Computed values

silicon (amorphous, hydrogenated, 10 at.% H, cell formula H12Si108), reaction Si-Si + H2S → Si-SH + H-Si of one molecule with one Si-Si bond, at one 2.41 Å bond picked as typical, with the attacked Si bonded to 4 Si, and the leaving Si to 4 Si at angles of 90°, 107° and 118° to the bond, in the product; r²SCAN+rVV10 (remark: a learned potential made the glass); Bader charge on the attacked Si atom 0.46 e; Bader charge on the leaving Si atom 0.52 e; Bader charge on the S atom of the molecule -0.65 e; Bader charge on the transferred H atom -0.64 e